Se₃SrZr (space group Pnma, orthorhombic), (010)-oriented surface, 7.9 Å film by DFT-LDA -> ionization energy 5.58 eV
ordered Ga₀.₈Al₀.₂As₀.₈Sb₀.₂ (space group R3m, rhombohedral) by SevenNet-l3i5 (machine-learned potential) -> bulk modulus 57 GPa
Co₂Fe₂Ni₂Pd (space group Pm, monoclinic) by DFT (PBEsol) -> volume 11.4 Å³/atom
BC₃K₂N₃ (space group Fdd2, orthorhombic), (010)-oriented surface, 13.3 Å film by HLE17 -> ionization energy 4.87 eV